{"compound": "FeCo2", "space_group": "P4/mmm, #123", "system": "neutral cobalt vacancy (next to 8 Fe), supercell of 24 atoms", "method": "r2SCAN+rVV10", "near-Fermi-level density of states (DOS, window half-width ≈ 0.4 eV) [states/eV per atom]": 0.668, "spin polarisation near the Fermi level [%]": -59.99, "net spin magnetization integrated over the cell [μ_B]": 51.33, "largest local spin magnetic moment μ_spin [μ_B]": 3.068}
{"compound": "HfTiMoPd", "space_group": "P4mm, #99", "method": "GGA-PBEsol", "remark": "without LO-TO splitting", "highest-frequency Γ mode without LO–TO splitting [cm^-1]": 279}
{"compound": "4H(a)-TaSe2", "system": "germanium-for-selenium substitution (site 1 of 4), site fraction 1/24", "method": "HSE06+D3(BJ)", "near-Fermi-level density of states (DOS, window half-width ≈ 0.4 eV) [states/eV per atom]": 0.524}
{"compound": "Fe5Rh", "space_group": "C2/m, #12", "method": "HSE", "near-Fermi-level density of states (DOS, window half-width ≈ 0.2 eV) [states/eV per atom]": 0.367, "spin polarisation near the Fermi level [%]": -53.19, "largest local spin magnetic moment μ_spin [μ_B]": 3.160}
{"compound": "(100) LaRuSn3 surface", "space_group": "I4mm, #107", "system": "film 4.7 angstroms in thickness", "method": "optPBE-vdW", "remark": "doubtful", "near-Fermi-level density of states (DOS, window half-width ≈ 0.2 eV) [states/eV per atom]": 0.619}
{"compound": "MnFe6CoB4", "space_group": "Cmm2, #35", "method": "WC", "near-Fermi-level density of states (DOS, window half-width ≈ 0.4 eV) [states/eV per atom]": 0.799, "spin polarisation near the Fermi level [%]": -17.33, "largest local spin magnetic moment μ_spin [μ_B]": 2.112}
{"compound": "CoNiSi4", "space_group": "Pmmn", "method": "r²SCAN", "near-Fermi-level density of states (DOS, window half-width ≈ 0.4 eV) [states/eV per atom]": 0.183}
{"compound": "Ti3MoC4", "space_group": "C2/m, #12", "method": "r2SCAN+D3(BJ)", "formation enthalpy [eV/atom]": -0.86}
{"compound": "(110) Pd5Cu4 surface", "space_group": "I4/mmm, #139", "system": "film 17.0 angstroms in thickness", "method": "GGA-PBEsol", "WF [eV]": 5.10}
{"compound": "Fe3IrSi4", "space_group": "R3", "system": "Ge substituting for Si (next to 6 Fe, 1 Ir and 6 Si), 1 in 16", "method": "r²SCAN", "remark": "doubtful: the cells may differ in a second way, such as a distortion that only some of them made, so their differences needn't come from the stated change", "largest local spin magnetic moment μ_spin [μ_B]": 1.592}
{"compound": "(110) ordered Mg1.5Zn0.5In surface", "space_group": "P4/mmm, #123", "system": "film 6.7 angstroms in thickness", "method": "r²SCAN", "surface energy σ [J/m²]": 0.68}
{"compound": "Sr4In8O15N", "space_group": "Pm, #6", "method": "rev-vdW-DF2", "calculated energy gap between occupied and unoccupied states [eV]": 0.437}